Calculated properties

bare GaN(10-10) surface, etch step Cl2(g) → Cl (on 1 Ga and 1 N) + Cl (on 1 Ga) (Cl2 breaking its Cl-Cl bond), 0.99 nm² surface cell by RPBE//r2SCAN+rVV10 (remark: not checked against measurements) → adsorption energy before reaction (negative if bound) -0.40 eV, reaction energy (from the separated reactants to the product) -1.48 eV